Computed values

HSE06 + Boltzmann transport with a constant mean free path gives LaPt in Cmcm (r2SCAN structure, axes a < c < b) (remark: not checked against measurements) an orbital contribution to the transverse MR ratio (3-axis avg., B·λ = 100 T·nm) of 1.3 %, an orbital contribution to the transverse MR ratio (3-axis avg., B·λ = 1000 T·nm) of 29 %, an orbital magnetoresistance with field parallel to current (average of three axes, B times mean free path = 100 T nm) of 0.63 % and an orbital magnetoresistance with field parallel to current (average of three axes, B times mean free path = 1000 T nm) of 16 %. LAK + Boltzmann transport with a constant mean free path gives BaAl2Si2 in Pnma (r2SCAN-relaxed structure, b < a < c) (remark: not checked against measurements; its Fermi surface is small, so slight doping could change this greatly) an orbital contribution to the transverse MR ratio (3-axis avg., B·λ = 100 T·nm) of 5.1 %, an orbital contribution to the transverse MR ratio (3-axis avg., B·λ = 1000 T·nm) of 280 %, an orbital magnetoresistance with field parallel to current (average of three axes, B times mean free path = 100 T nm) of 0.48 % and an orbital magnetoresistance with field parallel to current (average of three axes, B times mean free path = 1000 T nm) of 4.1 %. HSE06 + Boltzmann transport with a constant mean free path gives RbAg5Se3 in P4/nbm (r2SCAN-relaxed structure) (remark: not checked against measurements; its Fermi surface is small, so slight doping could change this greatly) an orbital contribution to the transverse MR ratio (3-axis avg., B·λ = 100 T·nm) of 4.6 %, an orbital contribution to the transverse MR ratio (3-axis avg., B·λ = 1000 T·nm) of 240 %, an orbital magnetoresistance with field parallel to current (average of three axes, B times mean free path = 100 T nm) of 0.51 % and an orbital magnetoresistance with field parallel to current (average of three axes, B times mean free path = 1000 T nm) of 8.0 %. PBEsol + Boltzmann transport with a constant mean free path gives La3Pd5Si in Imma (r2SCAN structure, axes a < c < b) (remark: not checked against measurements) an orbital contribution to the transverse MR ratio (3-axis avg., B·λ = 100 T·nm) of 4.5 %, an orbital contribution to the transverse MR ratio (3-axis avg., B·λ = 1000 T·nm) of 100 %, an orbital magnetoresistance with field parallel to current (average of three axes, B times mean free path = 100 T nm) of 2.2 % and an orbital magnetoresistance with field parallel to current (average of three axes, B times mean free path = 1000 T nm) of 35 %. LAK + Boltzmann transport with a constant mean free path gives Zr2Cu in I4/mmm (r2SCAN structure) (remark: not checked against measurements; the lattice has imaginary phonons at 295 K in one or more functionals) an orbital contribution to the transverse MR ratio (3-axis avg., B·λ = 100 T·nm) of 2.3 %, an orbital contribution to the transverse MR ratio (3-axis avg., B·λ = 1000 T·nm) of 53 %, an orbital magnetoresistance with field parallel to current (average of three axes, B times mean free path = 100 T nm) of 1.1 % and an orbital magnetoresistance with field parallel to current (average of three axes, B times mean free path = 1000 T nm) of 16 %. LAK + Boltzmann transport with a constant mean free path gives AuCu3-type LaPd3 (r2SCAN-relaxed structure) (remark: not checked against measurements) an orbital contribution to the transverse MR ratio (3-axis avg., B·λ = 100 T·nm) of 0.17 %, an orbital contribution to the transverse MR ratio (3-axis avg., B·λ = 1000 T·nm) of 12 %, an orbital magnetoresistance with field parallel to current (average of three axes, B times mean free path = 100 T nm) of 0.23 % and an orbital magnetoresistance with field parallel to current (average of three axes, B times mean free path = 1000 T nm) of 14 %. r2SCAN + spin-orbit coupling + Boltzmann transport with a constant mean free path predicts that BaMg2Si2 in I4/mmm (r2SCAN-relaxed structure) (remark: not checked against measurements) has an orbital contribution to the transverse MR ratio (3-axis avg., B·λ = 100 T·nm) of 3.2 %, an orbital contribution to the transverse MR ratio (3-axis avg., B·λ = 1000 T·nm) of 120 %, an orbital magnetoresistance with field parallel to current (average of three axes, B times mean free path = 100 T nm) of 1.1 % and an orbital magnetoresistance with field parallel to current (average of three axes, B times mean free path = 1000 T nm) of 13 %. r2SCAN + spin-orbit coupling + Boltzmann transport with a constant mean free path gives Pd5Ga3 in Pbam (relaxed using the r2SCAN functional, c the shortest axis and b the longest) (remark: not checked against measurements) an orbital contribution to the transverse MR ratio (3-axis avg., B·λ = 100 T·nm) of 2.8 %, an orbital contribution to the transverse MR ratio (3-axis avg., B·λ = 1000 T·nm) of 59 %, an orbital magnetoresistance with field parallel to current (average of three axes, B times mean free path = 100 T nm) of 1.3 % and an orbital magnetoresistance with field parallel to current (average of three axes, B times mean free path = 1000 T nm) of 19 %. r2SCAN + Boltzmann transport with a constant mean free path gives PdTl2 in I4/mcm (r2SCAN-relaxed structure) (remark: not checked against measurements) an orbital contribution to the transverse MR ratio (3-axis avg., B·λ = 100 T·nm) of 3.0 %, an orbital contribution to the transverse MR ratio (3-axis avg., B·λ = 1000 T·nm) of 87 %, an orbital magnetoresistance with field parallel to current (average of three axes, B times mean free path = 100 T nm) of 1.4 % and an orbital magnetoresistance with field parallel to current (average of three axes, B times mean free path = 1000 T nm) of 27 %. HSE06 + Boltzmann transport with a constant mean free path predicts that YIr3B2 in P6/mmm (r2SCAN-relaxed structure) (remark: not checked against measurements) has an orbital contribution to the transverse MR ratio (3-axis avg., B·λ = 100 T·nm) of 1.5 %, an orbital contribution to the transverse MR ratio (3-axis avg., B·λ = 1000 T·nm) of 51 %, an orbital magnetoresistance with field parallel to current (average of three axes, B times mean free path = 100 T nm) of 0.58 % and an orbital magnetoresistance with field parallel to current (average of three axes, B times mean free path = 1000 T nm) of 10 %. LAK + Boltzmann transport with a constant mean free path predicts that RhPb2 in I4/mcm (r2SCAN structure) (remark: not checked against measurements) has an orbital contribution to the transverse MR ratio (3-axis avg., B·λ = 100 T·nm) of 2.9 %, an orbital contribution to the transverse MR ratio (3-axis avg., B·λ = 1000 T·nm) of 68 %, an orbital magnetoresistance with field parallel to current (average of three axes, B times mean free path = 100 T nm) of 1.4 % and an orbital magnetoresistance with field parallel to current (average of three axes, B times mean free path = 1000 T nm) of 25 %. r2SCAN + Boltzmann transport with a constant mean free path predicts that D022 Al3Nb (r2SCAN-relaxed structure) (remark: not checked against measurements) has an orbital contribution to the transverse MR ratio (3-axis avg., B·λ = 100 T·nm) of 2.3 %, an orbital contribution to the transverse MR ratio (3-axis avg., B·λ = 1000 T·nm) of 80 %, an orbital magnetoresistance with field parallel to current (average of three axes, B times mean free path = 100 T nm) of 0.39 % and an orbital magnetoresistance with field parallel to current (average of three axes, B times mean free path = 1000 T nm) of 5.9 %. r2SCAN + Boltzmann transport with a constant mean free path gives L12 Al3Zr (r2SCAN-relaxed structure) (remark: not checked against measurements) an orbital contribution to the transverse MR ratio (3-axis avg., B·λ = 100 T·nm) of 1.0 %, an orbital contribution to the transverse MR ratio (3-axis avg., B·λ = 1000 T·nm) of 32 %, an orbital magnetoresistance with field parallel to current (average of three axes, B times mean free path = 100 T nm) of 0.59 % and an orbital magnetoresistance with field parallel to current (average of three axes, B times mean free path = 1000 T nm) of 12 %. r2SCAN + spin-orbit coupling + Boltzmann transport with a constant mean free path gives TiPdGe in P-62m (r2SCAN structure) (remark: not checked against measurements) an orbital contribution to the transverse MR ratio (3-axis avg., B·λ = 100 T·nm) of 2.0 %, an orbital contribution to the transverse MR ratio (3-axis avg., B·λ = 1000 T·nm) of 77 %, an orbital magnetoresistance with field parallel to current (average of three axes, B times mean free path = 100 T nm) of 0.68 % and an orbital magnetoresistance with field parallel to current (average of three axes, B times mean free path = 1000 T nm) of 12 %. r2SCAN + spin-orbit coupling + Boltzmann transport with a constant mean free path predicts that RbBi2 in Fd-3m (r2SCAN structure) (remark: not checked against measurements; without dispersion, so weakly bound layers or chains may lie too far apart) has an orbital contribution to the transverse MR ratio (3-axis avg., B·λ = 100 T·nm) of 1.4 %, an orbital contribution to the transverse MR ratio (3-axis avg., B·λ = 1000 T·nm) of 49 %, an orbital magnetoresistance with field parallel to current (average of three axes, B times mean free path = 100 T nm) of 1.4 % and an orbital magnetoresistance with field parallel to current (average of three axes, B times mean free path = 1000 T nm) of 46 %. r2SCAN + Boltzmann transport with a constant mean free path gives LaCoGe3 in I4mm (r2SCAN structure) (remark: not checked against measurements) an orbital contribution to the transverse MR ratio (3-axis avg., B·λ = 100 T·nm) of 0.78 %, an orbital contribution to the transverse MR ratio (3-axis avg., B·λ = 1000 T·nm) of 30 %, an orbital magnetoresistance with field parallel to current (average of three axes, B times mean free path = 100 T nm) of 0.31 % and an orbital magnetoresistance with field parallel to current (average of three axes, B times mean free path = 1000 T nm) of 9.9 %. LAK + Boltzmann transport with a constant mean free path predicts that LaCuSi in P63/mmc (r2SCAN structure) (remark: not checked against measurements) has an orbital contribution to the transverse MR ratio (3-axis avg., B·λ = 100 T·nm) of 2.0 %, an orbital contribution to the transverse MR ratio (3-axis avg., B·λ = 1000 T·nm) of 65 %, an orbital magnetoresistance with field parallel to current (average of three axes, B times mean free path = 100 T nm) of 0.28 % and an orbital magnetoresistance with field parallel to current (average of three axes, B times mean free path = 1000 T nm) of 4.8 %. r2SCAN + Boltzmann transport with a constant mean free path predicts that Rh2Si in Pnma (r2SCAN-relaxed structure, b < a < c) (remark: not checked against measurements) has an orbital contribution to the transverse MR ratio (3-axis avg., B·λ = 100 T·nm) of 3.0 %, an orbital contribution to the transverse MR ratio (3-axis avg., B·λ = 1000 T·nm) of 69 %, an orbital magnetoresistance with field parallel to current (average of three axes, B times mean free path = 100 T nm) of 1.3 % and an orbital magnetoresistance with field parallel to current (average of three axes, B times mean free path = 1000 T nm) of 23 %. LAK + Boltzmann transport with a constant mean free path gives Al5Mo in R-3c (r2SCAN structure) (remark: not checked against measurements) an orbital contribution to the transverse MR ratio (3-axis avg., B·λ = 100 T·nm) of 1.9 %, an orbital contribution to the transverse MR ratio (3-axis avg., B·λ = 1000 T·nm) of 33 %, an orbital magnetoresistance with field parallel to current (average of three axes, B times mean free path = 100 T nm) of 0.84 % and an orbital magnetoresistance with field parallel to current (average of three axes, B times mean free path = 1000 T nm) of 18 %. HSE06 + Boltzmann transport with a constant mean free path gives Zr3Pd4 in R-3 (r2SCAN-relaxed structure) (remark: not checked against measurements) an orbital contribution to the transverse MR ratio (3-axis avg., B·λ = 100 T·nm) of 2.7 %, an orbital contribution to the transverse MR ratio (3-axis avg., B·λ = 1000 T·nm) of 60 %, an orbital magnetoresistance with field parallel to current (average of three axes, B times mean free path = 100 T nm) of 1.6 % and an orbital magnetoresistance with field parallel to current (average of three axes, B times mean free path = 1000 T nm) of 32 %. LAK + Boltzmann transport with a constant mean free path gives YSn2 in Cmcm (r2SCAN structure, axes c < a < b) (remark: not checked against measurements) an orbital contribution to the transverse MR ratio (3-axis avg., B·λ = 100 T·nm) of 1.9 %, an orbital contribution to the transverse MR ratio (3-axis avg., B·λ = 1000 T·nm) of 43 %, an orbital magnetoresistance with field parallel to current (average of three axes, B times mean free path = 100 T nm) of 1.1 % and an orbital magnetoresistance with field parallel to current (average of three axes, B times mean free path = 1000 T nm) of 21 %. HSE06 + Boltzmann transport with a constant mean free path gives La3Pt3Bi4 in I-43d (r2SCAN-relaxed structure) (remark: not checked against measurements; without dispersion, so weakly bound layers or chains may lie too far apart) an orbital contribution to the transverse MR ratio (3-axis avg., B·λ = 100 T·nm) of 4.1 %, an orbital contribution to the transverse MR ratio (3-axis avg., B·λ = 1000 T·nm) of 89 %, an orbital magnetoresistance with field parallel to current (average of three axes, B times mean free path = 100 T nm) of 2.3 % and an orbital magnetoresistance with field parallel to current (average of three axes, B times mean free path = 1000 T nm) of 24 %. PBEsol + Boltzmann transport with a constant mean free path gives RbAu4In2 in I4/mcm (r2SCAN-relaxed structure) (remark: not checked against measurements) an orbital contribution to the transverse MR ratio (3-axis avg., B·λ = 100 T·nm) of 8.6 %, an orbital contribution to the transverse MR ratio (3-axis avg., B·λ = 1000 T·nm) of 160 %, an orbital magnetoresistance with field parallel to current (average of three axes, B times mean free path = 100 T nm) of 5.2 % and an orbital magnetoresistance with field parallel to current (average of three axes, B times mean free path = 1000 T nm) of 59 %. r2SCAN + Boltzmann transport with a constant mean free path gives WPt2 in Immm (r2SCAN structure, axes a < b < c) (remark: not checked against measurements) an orbital contribution to the transverse MR ratio (3-axis avg., B·λ = 100 T·nm) of 0.61 %, an orbital contribution to the transverse MR ratio (3-axis avg., B·λ = 1000 T·nm) of 25 %, an orbital magnetoresistance with field parallel to current (average of three axes, B times mean free path = 100 T nm) of 0.37 % and an orbital magnetoresistance with field parallel to current (average of three axes, B times mean free path = 1000 T nm) of 13 %. LAK + Boltzmann transport with a constant mean free path gives δ-Ni3Sb (r2SCAN cell and atomic positions, with b > c > a) (remark: not checked against measurements) an orbital contribution to the transverse MR ratio (3-axis avg., B·λ = 100 T·nm) of 1.4 %, an orbital contribution to the transverse MR ratio (3-axis avg., B·λ = 1000 T·nm) of 33 %, an orbital magnetoresistance with field parallel to current (average of three axes, B times mean free path = 100 T nm) of 0.94 % and an orbital magnetoresistance with field parallel to current (average of three axes, B times mean free path = 1000 T nm) of 18 %. PBEsol + Boltzmann transport with a constant mean free path gives Rh2MoO6 in P42/mnm (r2SCAN-relaxed structure) (remark: not checked against measurements; it has a gap, or nearly one, in some functional, so may be no metal) an orbital contribution to the transverse MR ratio (3-axis avg., B·λ = 100 T·nm) of 1.5 %, an orbital contribution to the transverse MR ratio (3-axis avg., B·λ = 1000 T·nm) of 38 %, an orbital magnetoresistance with field parallel to current (average of three axes, B times mean free path = 100 T nm) of 0.64 % and an orbital magnetoresistance with field parallel to current (average of three axes, B times mean free path = 1000 T nm) of 12 %. LAK + Boltzmann transport with a constant mean free path predicts that KHg2 in Imma (r2SCAN-optimized geometry with lattice parameters a < b < c) (remark: not checked against measurements) has an orbital contribution to the transverse MR ratio (3-axis avg., B·λ = 100 T·nm) of 1.8 %, an orbital contribution to the transverse MR ratio (3-axis avg., B·λ = 1000 T·nm) of 38 %, an orbital magnetoresistance with field parallel to current (average of three axes, B times mean free path = 100 T nm) of 1.6 % and an orbital magnetoresistance with field parallel to current (average of three axes, B times mean free path = 1000 T nm) of 24 %. PBEsol + Boltzmann transport with a constant mean free path predicts that Ba5Ga5Sn in P-6m2 (r2SCAN-relaxed structure) (remark: not checked against measurements) has an orbital contribution to the transverse MR ratio (3-axis avg., B·λ = 100 T·nm) of 1.9 %, an orbital contribution to the transverse MR ratio (3-axis avg., B·λ = 1000 T·nm) of 45 %, an orbital magnetoresistance with field parallel to current (average of three axes, B times mean free path = 100 T nm) of 0.79 % and an orbital magnetoresistance with field parallel to current (average of three axes, B times mean free path = 1000 T nm) of 14 %. r2SCAN + spin-orbit coupling + Boltzmann transport with a constant mean free path gives CaIr2B2 in Fddd (r2SCAN-optimized geometry with lattice parameters a < b < c) (remark: not checked against measurements) an orbital contribution to the transverse MR ratio (3-axis avg., B·λ = 100 T·nm) of 1.4 %, an orbital contribution to the transverse MR ratio (3-axis avg., B·λ = 1000 T·nm) of 48 %, an orbital magnetoresistance with field parallel to current (average of three axes, B times mean free path = 100 T nm) of 0.59 % and an orbital magnetoresistance with field parallel to current (average of three axes, B times mean free path = 1000 T nm) of 12 %. r2SCAN + spin-orbit coupling + Boltzmann transport with a constant mean free path gives Ti2Ga3 in P4/m (r2SCAN structure) (remark: not checked against measurements) an orbital contribution to the transverse MR ratio (3-axis avg., B·λ = 100 T·nm) of 1.9 %, an orbital contribution to the transverse MR ratio (3-axis avg., B·λ = 1000 T·nm) of 56 %, an orbital magnetoresistance with field parallel to current (average of three axes, B times mean free path = 100 T nm) of 0.69 % and an orbital magnetoresistance with field parallel to current (average of three axes, B times mean free path = 1000 T nm) of 18 %. PBEsol + Boltzmann transport with a constant mean free path gives YNiGa in Pnma (r2SCAN-relaxed structure, b < a < c) (remark: not checked against measurements) an orbital contribution to the transverse MR ratio (3-axis avg., B·λ = 100 T·nm) of 2.3 %, an orbital contribution to the transverse MR ratio (3-axis avg., B·λ = 1000 T·nm) of 50 %, an orbital magnetoresistance with field parallel to current (average of three axes, B times mean free path = 100 T nm) of 1.4 % and an orbital magnetoresistance with field parallel to current (average of three axes, B times mean free path = 1000 T nm) of 25 %. r2SCAN + Boltzmann transport with a constant mean free path gives silver subfluoride (Ag2F) (r2SCAN-relaxed structure) (remark: not checked against measurements) an orbital contribution to the transverse MR ratio (3-axis avg., B·λ = 100 T·nm) of 0.13 %, an orbital contribution to the transverse MR ratio (3-axis avg., B·λ = 1000 T·nm) of 10 %, an orbital magnetoresistance with field parallel to current (average of three axes, B times mean free path = 100 T nm) of 0.031 % and an orbital magnetoresistance with field parallel to current (average of three axes, B times mean free path = 1000 T nm) of 2.5 %.